| Crystal | Space group | Case | experimental value | Method | Result |
|---|---|---|---|---|---|
| ordered Hf0.5Ti0.5S0.5Se1.5 | - | atomically thin sheet | - | DFT (r2SCAN) | computed min. direct gap 0.244 eV |
| NiWO3F2 | Cmcm | - | - | PBE+U | a-axis length 3.699 Å; b-axis lattice constant 10.20 Å; c-axis lattice parameter 9.762 Å |
| InTe | P6_3/mmc | -2.4% biaxial strain in the (0001) plane | - | PBEsol+D3(BJ) | lowest ω_opt(Γ) (< 0 if imaginary) 25.13 1/cm |
| rhombohedral Sb | R-3m | +1.5% biaxial strain in the (0001) plane | unstrained Sb (arsenic structure, R-3m): a = 4.31, c = 11.279 Å (299 K, X-ray diffraction); unstrained Sb (rhombohedral, R-3m): density = 6.7 g/cm³ (293 K) | DFT-PBEsol | a-axis length 4.389 Å; c-axis lattice parameter 10.87 Å; theoretical density 6.691 g/cc; average nearest-neighbour interatomic distance 2.951 Å; minimum first-shell distance around Sb 2.951 Å; longest Sb–X distance (X = first-shell neighbor) 3.298 Å |